* VNbS4, sheet, +2% uniaxial strain along a shortest lattice vector: DFT (PBE) net spin moment 0.3 μB/atom